Calculated properties

Calculations on Na<sub>2</sub>ZrSi<sub>4</sub>O<sub>11</sub> [#15] with DFT-r2SCAN yield a zz component of the Zr electric-field-gradient tensor in its principal axis system of 7.51 ×10²¹ V/m², a zirconium electric field gradient (EFG) asymmetry parameter of 0.43, an abs(C<sub>Q</sub>) for Zr of 32.0 MHz and a highest ν<sub>NQR</sub>(Zr) of 9.27 MHz.

With DFT-r2SCAN, we obtain for La2Pd4Ga3Sn [P-4m2] a zz component of the La electric-field-gradient tensor in its principal axis system of 3.46 ×10²¹ V/m², a lanthanum electric field gradient (EFG) asymmetry parameter of 0.02, an abs(C<sub>Q</sub>) for La of 17.2 MHz, a highest ν<sub>NQR</sub>(La) of 3.69 MHz, a zz component of the Sn electric-field-gradient tensor in its principal axis system of -11.0 ×10²¹ V/m² and a tin electric field gradient (EFG) asymmetry parameter of 0.00.